r²SCAN + SOC gives K4 S7 V2 (C2/m, no. 12) a valence-band spin-splitting energy of 0.00 meV, a valence-band spin-splitting strength α_v of 0.00 eV Å, a CB spin splitting of 0.00 meV and a linear spin-splitting coefficient of the conduction band of 0.00 eV Å.